Simulation summary

bare Al(111), adsorbed product of the step TiCl4 → TiCl3* + Cl*, coverage 0.91 per nm²; r²SCAN on r²SCAN+rVV10 geometries (remark: the product may have lower forms); electron work function (EWF) with adsorbate: 4.82 eV